Computed values

Q: What does HSE06 ΔSCF on r2SCAN geometries give for an In atom (with a share of the trapped electrons; neighbours O at 2.17, 2.30, 2.33 and 2.58 Å; nearest metal In at 3.02 Å; 1.56 Å from the defect) at an O vacancy holding one H (charge -1; as H on metal; the missing O was bonded to 2 In and 1 Ga; nearest metals In at 1.6 Å, In at 2.1 Å, Ga at 2.4 Å, Zn at 3.6 Å and In at 3.9 Å) in amorphous In-Ga-Zn oxide (In:Ga:Zn = 10:1:1) (remark: not checked against measurements; a learned potential made the glass; it may ionize in a larger cell; metals trap two of the electrons, and in HSE06 such forms are almost never as stable as charge +1; without the cell's charged background, about 0.2 eV higher per unit of positive charge)?
A: The In 3d binding energy relative to the average for indium in the defect-free film is -0.18 eV.

Q: What does r2SCAN ΔSCF give for an In atom (with a share of the trapped electrons; neighbours O at 2.16, 2.23, 2.25, 2.37 and 2.56 Å; nearest metal Zn at 2.91 Å; 3.02 Å from the defect) at interstitial H (charge -1; as a hydroxyl; nearest metals In at 2.4 Å, In at 2.5 Å, Zn at 2.6 Å, Zn at 2.8 Å and In at 3.0 Å) in a-In-Zn-O (cation ratio In:Zn = 1:3) (remark: not checked against measurements; a learned potential made the glass; it may ionize in a larger cell; metals trap two of the electrons, and in HSE06 such forms are almost never as stable as charge +1; without the cell's charged background, about 0.2 eV higher per unit of positive charge)?
A: The In 3d binding energy relative to the average for indium in the defect-free film is -0.46 eV.

Q: What does LAK ΔSCF on r2SCAN geometries give for an In atom (with a share of the trapped electrons; neighbours O at 2.20, 2.22, 2.27, 2.30 and 2.44 Å; nearest metal Ga at 2.93 Å; 2.07 Å from the defect) at an O vacancy (charge 0; the missing O was bonded to 1 In and 2 Ga; nearest metals Ga at 1.5 Å, In at 2.1 Å, Ga at 2.1 Å, In at 3.0 Å and In at 3.5 Å) in a-In-Ga-O (cation ratio In:Ga = 2:1) (remark: not checked against measurements; a learned potential made the glass)?
A: The In 3d binding energy relative to the average for indium in the defect-free film is 0.11 eV.

Task: estimate the LAK ΔSCF on r2SCAN geometries result for an In atom (with a share of the trapped electrons; neighbours O at 2.06, 2.14 and 2.17 Å; nearest metal In at 2.84 Å; 1.57 Å from the defect) at an O vacancy with one H 4.2 Å away (charge -1; as H on metal; the missing O was bonded to 2 In and 1 Zn; the metals nearest to the vacant site are In at 1.6 Å, In at 1.8 Å, Zn at 2.2 Å, Zn at 2.6 Å and In at 3.4 Å) in reduced-density amorphous InGaZnO<sub>4</sub> (ρ = 5.24 g cm⁻³) (remark: not checked against measurements; a learned potential made the glass; metals trap two of the electrons, and in HSE06 such forms are almost never as stable as charge +1; without the cell's charged background, about 0.2 eV higher per unit of positive charge).
Answer: In 3d binding energy relative to the average for indium in the defect-free film -0.48 eV

Task: estimate the HSE06 ΔSCF on r2SCAN geometries result for an In atom (neighbours O at 2.13, 2.19, 2.20, 2.23 and 2.25 Å; H at 1.79 Å; nearest metal In at 2.93 Å; 1.79 Å from the defect) at an O vacancy holding two H (charge 0; as two H on metals; the missing O was bonded to 1 In, 2 Ga and 1 Zn; nearest metals Ga at 1.7 Å, Zn at 1.8 Å, In at 2.2 Å, Ga at 3.1 Å and In at 3.7 Å) in amorphous InGaZnO_x (In/Ga/Zn molar ratio 2/1/1) (remark: not checked against measurements; a learned potential made the glass).
Answer: In 3d binding energy relative to the average for indium in the defect-free film -0.14 eV

Task: estimate the r2SCAN ΔSCF result for an In atom (with a share of the trapped electrons; neighbours O at 2.07, 2.21, 2.34 and 2.47 Å; nearest metal In at 2.72 Å; 2.84 Å from the defect) at interstitial H (charge -1; as a hydroxyl; nearest metals Ga at 2.3 Å, Zn at 2.6 Å, Ga at 2.6 Å, In at 2.8 Å and In at 2.8 Å) in amorphous InGaZnO_x (In/Ga/Zn molar ratio 2/1/3) (remark: not checked against measurements; a learned potential made the glass; metals trap two of the electrons, and in HSE06 such forms are almost never as stable as charge +1; includes a lasting rearrangement of the glass; without the cell's charged background, about 0.2 eV higher per unit of positive charge).
Answer: In 3d binding energy relative to the average for indium in the defect-free film -0.18 eV

Task: estimate the LAK ΔSCF on r2SCAN geometries result for an In atom (neighbours O at 2.02, 2.06, 2.06, 2.15 and 2.47 Å; nearest metal In at 3.31 Å; 3.27 Å from the defect) at interstitial H (charge +1; as a hydroxyl; nearest metals In at 2.6 Å, In at 2.7 Å, In at 3.1 Å, In at 3.3 Å and In at 3.4 Å) in amorphous-phase In<sub>2</sub>O<sub>3</sub> (remark: not checked against measurements; a learned potential made the glass; includes a lasting rearrangement of the glass; without the cell's charged background, about 0.2 eV higher per unit of positive charge).
Answer: In 3d binding energy relative to the average for indium in the defect-free film -0.01 eV

Q: What does r2SCAN ΔSCF give for an In atom (neighbours O at 2.08, 2.12, 2.16, 2.19 and 2.23 Å; nearest metal In at 3.23 Å; 3.54 Å from the defect) at an O vacancy (charge +2; the missing O was bonded to 3 In and 1 Ga; nearest metals In at 2.0 Å, In at 2.1 Å, Ga at 2.3 Å, In at 2.5 Å and Ga at 3.3 Å) in a-In-Ga-O (cation ratio In:Ga = 1:1) (remark: not checked against measurements; a learned potential made the glass; without the cell's charged background, about 0.2 eV higher per unit of positive charge)?
A: The In 3d binding energy relative to the average for indium in the defect-free film is 0.56 eV.